Cu2Zn3(AsO4)4 [#1]; hybrid DFT (HSE06); calculated bandgap energy: 2.09 eV